When the band of the rock of CH3 bonded to N (mixed with the antisymmetric N-C stretch of CH3 bonded to N; the 4th highest in wavenumber of 4 such; one mode per cell) at the reacting site after the step O-SiMe3* + SiH(NMe2)3 → O-SiH(NMe2)2* + SiMe3(NMe2) (earlier: SiMe3(NMe2) binds at O-H and loses NMe2 as HNMe2) on α-cristobalite SiO2(101) with a single-silanol density of 4.9 nm⁻² (slab model with a cell area of 1.6 nm²) is calculated with rev-vdW-DF2 (remark: such values missed their lab check in r2SCAN+rVV10; the product may have lower forms), the ν̃_harm is 1043 cm-1.